DFT results

[harmonic transition-state theory on RPBE//rev-vdW-DF2] cyclo[CCHCH(O)CHCH]* → cyclo[CCCH(O)CHCH]* + H* on Mo(321): log10 of the rate constant of the forward reaction in s⁻¹ at 200 °C = 12.5, log10 of the rate constant of the forward reaction in s⁻¹ at 300 °C = 12.7, log10 of the rate constant of the forward reaction in s⁻¹ at 400 °C = 12.8, log10 of the reverse rate constant in s⁻¹ at 300 °C, per site at unit coverages = 2.9
[r²SCAN+rVV10] Ru monomer on Ag(100) (remark: this method missed its lab check on barriers): Ed (hopping, easiest direction) = 0.761 eV, activation energy for adatom exchange with a surface atom = 0.508 eV
[r²SCAN+rVV10] OH-containing amorphous SiO2 (OH/Si molar ratio 1/6, cell composition Si36O75H6), reaction Si-O + HF → Si-F + H-O of one molecule with one Si-O bond, at one 1.62 Å bond picked for a low product, with the attacked Si bonded to 4 O, and the leaving O to 2 Si at an angle of 138° to the bond, before the molecule comes (remark: the glass is a bond-switching model): Bader effective charge of the Si being attacked = 3.27 e, Bader charge on the leaving O atom = -1.63 e
[HSE06] C [Fd-3m], interstitial As atom (As_i) (remark: a lower state may be missing; a further charge may be stable; this method missed its lab check): lowest stable charge state = 0.00 e
[rev-vdW-DF2//r²SCAN+rVV10] (3-aminopropyl)triethoxysilane adsorbed on hydroxylated monoclinic ZrO2(-111), with 4.5 bridging OH per nm², coverage 0.75 per nm², intact (remark: not checked against measurements; a bond of the surface opens): adsorption energy (negative if bound) = -1.93 eV
[r²SCAN+rVV10] bare RuAl(110), surface Al atom (bonded to 6 Ru and 3 Al, and to Ti of the adsorbate; 0.2 Å below the adsorbate-free surface's top heavy atom; one of 2 alike) beside intact adsorbed TiI4, coverage 1.00 per nm² (remark: partly dissociated, with a bond stretched by over 18%; at best metastable, as a reacted form is lower): min. Al-Ru bond distance = 2.40 Å, distance from Al to its farthest bonded Ru neighbor = 2.60 Å, minimum Al–Al bond length = 2.78 Å, largest bond length d(Al–Al) = 2.94 Å, r(Al_surf–Ti_ads) = 2.63 Å
[r2SCAN] amorphous multicomponent oxide with In, Ga and Zn cations in a mole ratio of 4:1:1, O atom (bonded to 3 In and 1 Zn; to 3 In without the defect; 3.30 Å from the defect) at interstitial H (charge -1; as a hydroxyl; nearest metals Ga at 2.3 Å, In at 2.4 Å, In at 2.6 Å, Zn at 2.7 Å and In at 2.7 Å) (remark: such values missed their lab check; a learned potential made the glass; metals trap two of the electrons, and in HSE06 such forms are almost never as stable as charge +1): ¹⁷O quadrupolar coupling constant C_Q = -2.88 MHz, quadrupole asymmetry parameter η = 0.67
[HSE06 ΔSCF on r²SCAN+rVV10 geometries] HfO2(-111) (monoclinic, hydroxylated, 2.3 terminal OH nm⁻² + 2.3 bridging OH nm⁻²), C atom (bonded to 3 H and O; one of 4 alike) of intact adsorbed Hf(OMe)4, coverage 0.76 per nm² (remark: its lab check passed, but had no case like this; a bond of the surface opens): carbon 1s ionisation energy referred to the adsorbate-free surface's vacuum level after calibration against a single measured line = 291.19 eV
[LAK on r²SCAN geometries] amorphous multicomponent oxide with In, Ga and Zn cations in a mole ratio of 1:3:6, O atom (bonded to 4 Zn at 1.93 to 2.13 Å), defect-free, quenched sample 2 (remark: such values missed their lab check; a learned potential made the glass): ¹⁷O quadrupolar coupling constant C_Q = 2.47 MHz
[LAK ΔSCF on r²SCAN geometries] amorphous In-Ga-Zn oxide (In:Ga:Zn = 2:3:1), nearest metal to an H on metal at interstitial H (charge -1) (remark: not checked against measurements; a learned potential made the glass; most sites include a lasting rearrangement of the glass; most sites probably have a lower form): 1σ spread of the Ga 2p core-level binding-energy shift over 4 sites where that atom is Ga = 0.14 eV
[r²SCAN-D4//ωB97X-D3(BJ)] gas-phase DEA reaction B2Br4 + e⁻ → BBr2BBr + Br⁻, parent molecule: diboron tetrabromide (remark: not checked against measurements): thermochemical threshold Eth(0 K) = 0.47 eV
[rev-vdW-DF2] Pt_Ru defect 4.6 Å below the Ru(10-10) surface (remark: this method missed its lab check on pure metals): substitution energy of Pt for Ru relative to bulk Pt and bulk Ru = -0.06 eV
[B2GP-PLYP-D3(BJ)//ωB97X-D3(BJ)] the gas-phase dissociative electron attachment e⁻ + GeH2F2 → GeH2F⁻ + F (remark: not checked against measurements): thermochemical threshold Eth(0 K) = 3.58 eV
[HSE06-D3(BJ)//r²SCAN+rVV10] OH-terminated amorphous SiO2 (4.1 OH nm⁻²), inhibitor layer of butylphosphonic acid (bound by BuPO3H2 + OH* → PC4H10O3* + H2O), 1.45 nm² cell (remark: r2SCAN+rVV10 missed its lab check on layers' densities and losses; one patch of a glass that a learned potential made; the reference surface relaxed to a lower form; the slab has a lower form): mean reaction energy of the molecules added between 0 and 0.7 per nm² = -1.05 eV, mean reaction energy of the molecules added between 0.7 and 1.4 per nm² = -0.67 eV, mean reaction energy of the molecules added between 1.4 and 2.1 per nm² = -0.65 eV, mean reaction energy of the molecules added between 2.1 and 2.8 per nm² = -1.03 eV, mean reaction energy of the molecules added between 2.8 and 3.4 per nm² = -0.71 eV, mean reaction energy of the molecules added between 3.4 and 4.1 per nm² = 0.30 eV
[r²SCAN+rVV10] bare tungsten(110), trichloro(propyl)silane adsorbed, 1.13 nm² cell: d_min(Cl_molecule–W_surface) = 2.72 Å, q_Bader of the adsorbed molecule = -0.12 e
[PBE0-D3(BJ)//ωB97X-D3(BJ)] gas-phase ion-pair formation e⁻ + Si(NH2)(OMe)3 → Si(NH2)(OMe)2⁺ + OCH3⁻ + e⁻ (remark: not checked against measurements): thermochemical threshold Eth(0 K) = 9.50 eV